crystal	system	theory	remark	core-level Zn 2p binding-energy shift (relative to its element's mean in the defect-free film) [eV]
am-InGaZnO$_4$	Zn atom (neighbours O at 1.97, 1.99, 2.01, 2.09 and 2.30 Å; nearest metal Ga at 2.95 Å; 2.18 Å from the defect) at interstitial H (charge +1; as a hydroxyl; nearest metals Zn at 2.2 Å, Zn at 2.4 Å, Zn at 2.7 Å, In at 2.7 Å and In at 2.9 Å)	HSE06 ΔSCF on r2SCAN geometries	not checked against measurements; a learned potential made the glass; without the cell's charged background, about 0.2 eV higher per unit of positive charge	0.10
non-crystalline In–Ga–Zn oxide with [In]:[Ga]:[Zn] = 5:1:6	Zn atom (neighbours O at 1.95, 2.03, 2.03 and 2.06 Å; nearest metal In at 2.97 Å; 3.75 Å from the defect) at an O vacancy (charge +2; the missing O was bonded to 4 In; nearest metals In at 1.8 Å, In at 2.2 Å, In at 2.2 Å, In at 2.8 Å and In at 3.6 Å)	HSE06 ΔSCF on r2SCAN geometries	not checked against measurements; a learned potential made the glass; includes a lasting rearrangement of the glass; without the cell's charged background, about 0.2 eV higher per unit of positive charge	0.62